Computed values

Crystal; Symmetry; Case; Theory; Remark; Specific surface energy [J m⁻²]
cubic Ag2Pd6P(211) surface; Fm-3m; -; r²SCAN; perhaps lowered by a distortion; 1.4
tetragonal Mn12Ge5(121) surface; I4/m; -; r²SCAN; -; 1.2
orthorhombic dicesium chromate(210) surface; Pnma; nonmagnetic calculation; r²SCAN; -; 0.2
cubic silver orthomolybdate(310) surface; Fd-3m; -; r²SCAN+rVV10; -; 0.7
tetragonal SnBa4Sb(111) surface; I4_1/amd; -; r²SCAN; -; 0.4
2H-stannic sulfide(0001) surface; -; -; r²SCAN+rVV10; -; 0.1
monoclinic In3BiS6(100) surface; P2_1/m; -; r²SCAN+rVV10; -; 0.4
tetragonal BeCd4S5(210) surface; I-4; -; r²SCAN+rVV10; -; 0.6
tetragonal PbBe2SiP4(213) surface; I-4; -; r²SCAN; may be polar; 0.9
rhombohedral Cd8Ho3(11-20) surface; R-3m; -; r²SCAN; -; 1.0
tetragonal URh2O6(103) surface; P4_2/mnm; -; r²SCAN; -; 1.6
cubic ordered Cd0.25Zn0.75Te(100) surface; P-43m; -; r²SCAN; -; 0.4